| formula | symmetry | system | functional | remark | result |
|---|---|---|---|---|---|
| Sn6AuPdSb2 | - | (100) film, about 12 Å thick (on the ordered crystal's own axes), with Pb for the outermost Sn | DFT-PBEsol | - | calculated band gap 0.00 eV |
| MgZn3SSe3 | Cm | (010) surface, 6.0 Å film | DFT-HSE06 | - | specific surface energy 0.41 J/m^2 |
| Si6CSn4Ge | P1 | arsenic incorporated on the tin sublattice (site 2 of 4), 1 in 12 | DFT-r2SCAN | - | substitutional energy 0.36 eV |
| Ir4V3Nb | I4/mmm | - | PET-OMAD-S (machine-learned potential) | - | G_Hill 110.3 GPa; Young's modulus (Voigt–Reuss–Hill average) 291.7 GPa; highest zone-center phonon frequency of the computed cell 267.5 cm⁻¹; Voigt-Reuss-Hill Poisson ratio ν_VRH 0.322; longitudinal wave velocity of the polycrystalline aggregate 5.293 km/s; speed of sound (shear waves, polycrystal) 2.710 km/s |
| AlAg2La8 | C2/m | (110) slab, 4.9 Å film | DFT-PBEsol | - | electron work function 2.96 eV |
| Sn2Ni | Pnma | - | PET-OMat-S (machine-learned potential) | - | G_Hill 17.46 GPa; Young's modulus (Voigt–Reuss–Hill average) 48.03 GPa; Voigt-Reuss-Hill Poisson ratio ν_VRH 0.376; longitudinal wave velocity of the polycrystalline aggregate 3.321 km/s; speed of sound (shear waves, polycrystal) 1.482 km/s; Debye temperature derived from elastic moduli 181.5 K |
| Ni5GeS2 | I4/mmm | sheet, 2 layers | DFT (LDA) | - | electron work function 5.34 eV |
| Cu3Ag7 | P4mm | (110) slab, 6.0 Å film | DFT-r2SCAN | - | calculated band gap 0.00 eV |
| ordered CdS0.6Te0.4 | Cm | arsenic incorporated on the sulfur sublattice (site 2 of 3), 1 in 9 | DFT-r2SCAN | - | length of lattice vector a 7.518 Å; cell length b 4.338 Å; c lattice constant 18.10 Å; average distance from the impurity site to the 4 nearest atoms 2.598 Å; volume change per atom 0.529 % |
| Ga2La3Ge4 | - | (001) film, about 8 Å thick (on the ordered crystal's own axes), with In for the outermost Ga | GAM | - | calculated band gap 0.00 eV |
| InCo3 | Pm-3m | - | DFT-HSE06 | - | calculated band gap 0.00 eV |
| V2O3 | C2/m | (100) slab, 19.9 Å film | HSEsol | - | density of electronic states g(E) within roughly 0.2 eV on either side of the Fermi level 0.283 states/eV per atom |
| TiHf4SSe9 | Cm | - | HSE06+D3 | - | length of lattice vector a 22.78 Å; cell length b 3.692 Å; c lattice constant 8.995 Å; mass density 6.758 g/cc; average nearest-neighbour interatomic distance 2.596 Å; lattice parameter β (conventional cell) 102.2 degrees |
| Ni5CoRu6W2Ti2 | I-42m | - | DFT-PBEsol | - | calculated band gap 0.00 eV |
| ZnAuNi2 | - | (100) film, about 8 Å thick (on the ordered crystal's own axes), with Ag for the outermost Au | DFT-PBEsol | doubtful: the cells may differ in a second way, such as a distortion that only some of them made, so their differences needn't come from the stated change | average nearest-neighbour interatomic distance 2.472 Å; distance between the outermost atomic planes 7.291 Å; nearest-neighbor distance between a substituted site and the rest of the film 2.584 Å |
| Hg2AgBSe4 | I-4 | - | DFT-PBEsol | - | volume 23.5 Å³ per atom |
| Ni2Mn2Pd2CoFe | P2/m | - | DFT-r2SCAN | - | net magnetic moment μ 1.72 μ_B/atom |
| Rh3Ge2 | P-3m1 | Sn substituting for Ge, 1 in 12 | optB86b-vdW | doubtful | density of electronic states g(E) within roughly 0.4 eV on either side of the Fermi level 0.324 states/eV per atom |
| ScCoPdZn | F-43m | Pt substituting for Pd, 1 in 8 | DFT-PBEsol | - | density of electronic states g(E) within roughly 0.4 eV on either side of the Fermi level 0.517 states/eV per atom |
| VMg2I6 | C2/m | sheet, 2 layers | HSE06+D3(BJ) | doubtful | effective mass of electrons 1.36 m_e |
| Ga2In4As3Sb3 | Pm | neutral gallium-on-antimony antisite (next to 4 In), 24-atom cell | DFT-PBEsol | - | density of electronic states g(E) within roughly 0.4 eV on either side of the Fermi level 0.177 states/eV per atom |
| Ga2ZnSr2 | C2/m | (010) slab, 9.4 Å film | HSE12 | - | electron work function 3.07 eV |
| GaCuSTe | Cc | (010) slab, 8.0 Å film | DFT-r2SCAN | - | ionization potential 5.24 eV |
| ThCaBr6 | Pmma | sheet, 1 layer | rVV10 | doubtful: a label or description may not fit the structure that was computed | cleavage energy E_cl 0.29 J/m^2 |